Computed values

Calculations on an In atom (bonded to 5 O; 3.22 Å from the defect) at an O vacancy holding one H (charge -1; as H on metal; the missing O was bonded to 1 In, 2 Ga and 1 Zn; nearest metals Ga at 1.6 Å, Ga at 1.6 Å, Zn at 2.1 Å, In at 2.1 Å and In at 3.7 Å) in amorphous InGaZnO_x (In/Ga/Zn molar ratio 2/1/1) with LAK on r2SCAN geometries (remark: such values missed their lab check, which had only other elements; a learned potential made the glass; it may ionize in a larger cell; metals trap two of the electrons, and in HSE06 such forms are almost never as stable as charge +1) yield a ¹¹⁵In quadrupolar coupling constant C_Q of -157 MHz.
With HSE06 on r2SCAN geometries, we obtain for an In atom (bonded to 6 O; 3.39 Å from the defect) at interstitial H (charge -1; as H on metal; nearest metals Zn at 1.7 Å, In at 1.8 Å, Zn at 2.8 Å, Ga at 3.1 Å and In at 3.2 Å) in amorphous InGaZnO_x (In/Ga/Zn molar ratio 3/1/1) (remark: such values missed their lab check, which had only other elements; a learned potential made the glass; usually not the lowest form at this charge) a ¹¹⁵In quadrupolar coupling constant C_Q of -175 MHz.
Calculations on an In atom (bonded to 6 O; 3.86 Å from the defect) at an O vacancy (charge 0; the missing O was bonded to 1 In, 1 Ga and 1 Zn; nearest metals Zn at 1.5 Å, In at 1.6 Å, Ga at 2.6 Å, Ga at 3.3 Å and In at 3.7 Å) in amorphous InGaZnO4 (cooled at 3 K/ps) with HSE06 on r2SCAN geometries (remark: such values missed their lab check, which had only other elements; a learned potential made the glass) yield a ¹¹⁵In quadrupolar coupling constant C_Q of 108 MHz.
With r2SCAN meta-GGA, we obtain for an In atom (bonded to 6 O at 2.08 to 2.26 Å) in amorphous InGaZnO_x (In/Ga/Zn molar ratio 10/1/1) (pristine, quenched model 5) (remark: such values missed their lab check, which had only other elements; a learned potential made the glass) a ¹¹⁵In quadrupolar coupling constant C_Q of -185 MHz and a quadrupole asymmetry parameter η of 0.45.
With LAK on r2SCAN geometries, we obtain for an In atom (bonded to 5 O; 3.03 Å from the defect) at an O vacancy holding two H (charge +2; as one H on metal and a hydroxyl; the missing O was bonded to 3 In; nearest metals In at 1.9 Å, In at 2.3 Å, In at 2.7 Å, Zn at 3.3 Å and Zn at 3.4 Å) in In-Zn-O in the amorphous phase (In:Zn at. ratio 1:1) (remark: such values missed their lab check, which had only other elements; a learned potential made the glass; includes a lasting rearrangement of the glass) a ¹¹⁵In quadrupolar coupling constant C_Q of -347 MHz.
With HSE06 on r2SCAN geometries, we obtain for an In atom (bonded to 6 O; to 5 O without the defect; 3.72 Å from the defect) at interstitial H (charge -1; as H on metal; nearest metals In at 1.9 Å, In at 2.0 Å, In at 2.8 Å, In at 3.0 Å and In at 3.3 Å) in amorphous-phase In2O3 (remark: such values missed their lab check, which had only other elements; a learned potential made the glass; usually not the lowest form at this charge) a ¹¹⁵In quadrupolar coupling constant C_Q of 186 MHz.
With HSE06 on r2SCAN geometries, we obtain for an In atom (bonded to 6 O; to 5 O without the defect; 2.70 Å from the defect) at interstitial H (charge +1; as a hydroxyl; nearest metals In at 2.6 Å, In at 2.6 Å, In at 2.6 Å, In at 2.7 Å and Zn at 2.8 Å) in In-Zn-O in the amorphous phase (In:Zn at. ratio 2:1) (remark: such values missed their lab check, which had only other elements; a learned potential made the glass; includes a lasting rearrangement of the glass) a ¹¹⁵In quadrupolar coupling constant C_Q of 273 MHz.
With r2SCAN meta-GGA, we obtain for an In atom (bonded to 5 O; 3.62 Å from the defect) at an O vacancy with one H 2.9 Å away (charge -1; as H on metal; the missing O was bonded to 1 In, 1 Ga and 2 Zn; the metals nearest to the vacant site are Ga at 1.7 Å, In at 1.9 Å, Zn at 2.2 Å, Zn at 2.3 Å and In at 3.6 Å) in amorphous InGaZnO_x (In/Ga/Zn molar ratio 3/2/1) (remark: such values missed their lab check, which had only other elements; a learned potential made the glass; it may ionize in a larger cell; metals trap two of the electrons, and in HSE06 such forms are almost never as stable as charge +1) a ¹¹⁵In quadrupolar coupling constant C_Q of -197 MHz and a quadrupole asymmetry parameter η of 0.85.
Calculations on an In atom (bonded to 5 O; to 6 O without the defect; 2.54 Å from the defect) at an O vacancy holding one H (charge -1; as H on metal; the missing O was bonded to 1 In, 2 Ga and 1 Zn; nearest metals Zn at 1.6 Å, Ga at 2.0 Å, Ga at 2.1 Å, In at 2.5 Å and Ga at 2.9 Å) in amorphous InGaZnO_x (In/Ga/Zn molar ratio 2/3/1) with HSE06 on r2SCAN geometries (remark: such values missed their lab check, which had only other elements; a learned potential made the glass; it may ionize in a larger cell; metals trap two of the electrons, and in HSE06 such forms are almost never as stable as charge +1) yield a ¹¹⁵In quadrupolar coupling constant C_Q of 126 MHz.
With r2SCAN meta-GGA, we obtain for an In atom (bonded to 6 O at 2.11 to 2.35 Å) in In-Ga-O in the amorphous phase (In:Ga at. ratio 1:5) (pristine, quenched model 8) (remark: such values missed their lab check, which had only other elements; a learned potential made the glass) a ¹¹⁵In quadrupolar coupling constant C_Q of 174 MHz and a quadrupole asymmetry parameter η of 0.56.
With LAK on r2SCAN geometries, we obtain for an In atom (neighbours O at 2.13, 2.14, 2.14 and 2.15 Å; H at 1.85 Å; nearest metal In at 3.28 Å; 1.85 Å from the defect) at interstitial H (charge -1; as H on metal; nearest metals In at 1.8 Å, In at 2.1 Å, Zn at 3.0 Å, In at 3.1 Å and In at 3.4 Å) in amorphous InGaZnO_x (In/Ga/Zn molar ratio 4/1/1) (remark: such values missed their lab check, which had only other elements; a learned potential made the glass; usually not the lowest form at this charge) a ¹¹⁵In quadrupolar coupling constant C_Q of 206 MHz and a quadrupole asymmetry parameter η of 0.48.
With LAK on r2SCAN geometries, we obtain for an In atom (neighbours O at 2.12, 2.15, 2.21, 2.34, 2.48 and 2.61 Å; H at 1.87 Å; nearest metal In at 3.28 Å; 1.87 Å from the defect) at an O vacancy holding two H (charge 0; as two H on metals; the missing O was bonded to 3 In and 1 Ga; nearest metals In at 2.1 Å, Ga at 2.2 Å, In at 2.3 Å, In at 2.4 Å and In at 3.3 Å) in In-Ga-O in the amorphous phase (In:Ga at. ratio 3:1) (remark: such values missed their lab check, which had only other elements; a learned potential made the glass) a ¹¹⁵In quadrupolar coupling constant C_Q of -224 MHz and a quadrupole asymmetry parameter η of 0.40.
Calculations on an In atom (bonded to 5 O; 2.89 Å from the defect) at interstitial H (charge -1; as a hydroxyl; nearest metals Ga at 2.4 Å, Ga at 2.5 Å, Ga at 2.8 Å, In at 2.9 Å and In at 3.2 Å) in amorphous In-Ga oxide (In:Ga = 1:2) with r2SCAN meta-GGA (remark: such values missed their lab check, which had only other elements; a learned potential made the glass; metals trap two of the electrons, and in HSE06 such forms are almost never as stable as charge +1; includes a lasting rearrangement of the glass) yield a ¹¹⁵In quadrupolar coupling constant C_Q of 152 MHz and a quadrupole asymmetry parameter η of 0.67.
With LAK on r2SCAN geometries, we obtain for an In atom (bonded to 5 O and 1 H; to 5 O without the defect; 1.80 Å from the defect) at interstitial H (charge -1; as H on metal; nearest metals In at 1.8 Å, In at 1.8 Å, Ga at 3.0 Å, Ga at 3.1 Å and In at 3.3 Å) in In-Ga-O in the amorphous phase (In:Ga at. ratio 2:1) (remark: such values missed their lab check, which had only other elements; a learned potential made the glass; usually not the lowest form at this charge) a ¹¹⁵In quadrupolar coupling constant C_Q of 221 MHz.
With r2SCAN meta-GGA, we obtain for an In atom (bonded to 5 O; 3.62 Å from the defect) at an O vacancy holding one H (charge +1; as H on metal; the missing O was bonded to 3 Ga; nearest metals Ga at 1.8 Å, Ga at 2.0 Å, Ga at 2.5 Å, Ga at 3.4 Å and In at 3.6 Å) in amorphous In-Ga-Zn oxide (In:Ga:Zn = 1:4:1) (remark: such values missed their lab check, which had only other elements; a learned potential made the glass) a ¹¹⁵In quadrupolar coupling constant C_Q of 267 MHz and a quadrupole asymmetry parameter η of 0.53.
Calculations on an In atom (bonded to 5 O; 3.19 Å from the defect) at an O vacancy holding one H (charge -1; as H on metal; the missing O was bonded to 1 In, 1 Ga and 2 Zn; nearest metals Ga at 1.7 Å, Zn at 1.9 Å, Zn at 1.9 Å, In at 2.6 Å and Ga at 3.2 Å) in amorphous InGaZnO_x (In/Ga/Zn molar ratio 4/2/3) with LAK on r2SCAN geometries (remark: such values missed their lab check, which had only other elements; a learned potential made the glass; metals trap two of the electrons, and in HSE06 such forms are almost never as stable as charge +1) yield a ¹¹⁵In quadrupolar coupling constant C_Q of 252 MHz.